Calculated properties

Q: What does DFT-PBEsol give for tetragonal ZrGaAl2 (space group I4/mmm, tetragonal) (external pressure of 20 GPa)?
A: The density of electronic states g(E) within roughly 0.2 eV on either side of the Fermi level is 0.293 states/eV per atom and the average electron speed at the Fermi level is 6.695 10⁵ m/s.

Q: What does DFT-PBEsol give for ZnCdO2 (space group P4/mmm) (+3.6% uniaxial strain along [001], other dimensions held)?
A: The density of electronic states g(E) within roughly 0.2 eV on either side of the Fermi level is 0.085 states/eV per atom, the E_strain is 9.066 meV/atom and the tension-positive uniaxial stress is 6.572 GPa.

Task: estimate the DFT-PBEsol result for hexagonal Cd4Pt2InAl (space group P-6m2, hexagonal) (cell parameters taken from Mg4Pt2InAl).
Answer: density of electronic states g(E) within roughly 0.2 eV on either side of the Fermi level 0.233 states/eV per atom

Task: estimate the AM05 result for Sc4BiSb3 (space group Cmmm).
Answer: density of electronic states g(E) within roughly 0.2 eV on either side of the Fermi level 0.196 states/eV per atom